{"compound": "[Zn(C3H2O4)2(H2O)]²⁻(aq)", "system": "trigonal bipyramidal, singlet, ligand bound by 4 carboxyl O; ligand, in any protonation state: malonate", "method": "B3LYP-D4/C-PCM with 12 explicit outer waters", "mean bond length from Zn to the ligand's carboxyl O [Å]": 2.050, "mean bond length from Zn to water [Å]": 2.044, "number of hydrogen bonds donated to the outer waters": 2, "number of hydrogen bonds accepted from the outer waters": 9}
{"compound": "aqueous-phase [Zn(C4H4O6)(OH)(H2O)4]−", "system": "octahedral, singlet, ligand bound by 1 carboxyl O, protonated at alcohol O ×2; ligand, in any protonation state: L-tartrate", "method": "B3LYP-D4/C-PCM with 12 explicit outer waters", "mean bond length from Zn to the ligand's carboxyl O [Å]": 2.143, "mean bond length from Zn to hydroxide [Å]": 2.029, "mean bond length from Zn to water [Å]": 2.186, "number of hydrogen bonds donated to the outer waters": 6, "number of hydrogen bonds accepted from the outer waters": 8}
{"compound": "[Zn(C3H6NO3)(H2O)4]+ in water", "system": "octahedral, singlet, ligand bound by 1 amine N and 1 carboxyl O, protonated at alcohol O; ligand, in any protonation state: L-serinate", "method": "B3LYP-D4/C-PCM with 12 explicit outer waters", "mean bond length from Zn to the ligand's carboxyl O [Å]": 2.112, "mean bond length from Zn to the ligand's amine N [Å]": 2.138, "mean bond length from Zn to water [Å]": 2.157, "number of hydrogen bonds donated to the outer waters": 9, "number of hydrogen bonds accepted from the outer waters": 5}